| crystal | space group | system | method | ionization energy [eV] |
|---|---|---|---|---|
| HfO2 | Pmn21 | (100) surface, 5.1 Å film | HSE12s | 6.31 |
| Cu4ZrS4 | I-42m | (001) surface, 10.7 Å film | DFT-LDA | 5.93 |
| Mn2TiSe4 | No. 8 | (010)-oriented surface, 3.5 Å thick | HISS | 6.67 |
| CaZnAs | No. 12 | (010)-oriented surface, 12.6 Å thick | HISS | 3.59 |
| Pb2Sn2SSe3 | No. 99 | (110)-oriented surface, 14.9 Å thick | sX-LDA | 4.28 |
| SnP2O6F2 | P-3 | sheet, 2 layers | DFT-LDA | 8.87 |
| MgZn3O4 | - | (100) surface slab, ca. 11 Å thick, outermost zinc exchanged for cadmium | HSE12 | 4.14 |
| KGaPo2 | No. 140 | (100)-oriented surface, 8.7 Å thick | DFT (PBEsol) | 4.97 |
| ZrTeS4 | P2/m | sheet, 4 layers | HSE06+D3 | 6.23 |
| CsRb2MgBr5 | No. 71 | (100)-oriented surface, 5.2 Å thick | EV93 | 5.12 |
| HgGa4P4Se | R3m | (11-20) surface, 5.8 Å film | HISS+SOC | 6.21 |
| In3N2P | No. 44 | (100)-oriented surface, 3.7 Å thick | HISS | 6.21 |